First-principles data

1. CdInBiTe (R3m): GGA-PBEsol (remark: without LO-TO splitting) maximum zone-center phonon frequency (no LO-TO splitting) 151 1/cm
2. In<sub>3</sub>Ni<sub>2</sub> (P-3m1, trigonal), (11-20) in-plane biaxial strain of +2%, no out-of-plane cell relaxation: r²SCAN (remark: without LO-TO splitting) maximum zone-center phonon frequency (no LO-TO splitting) 188 1/cm
3. AlB3As4 (R3m): MACE-MPA-0 (machine-learned potential) (remark: without LO-TO splitting) maximum zone-center phonon frequency (no LO-TO splitting) 499 1/cm
4. SiSn (P-6m2, hexagonal), pressurized to 3 GPa: GFN1-xTB (tight binding) (remark: without LO-TO splitting) maximum zone-center phonon frequency (no LO-TO splitting) 506 1/cm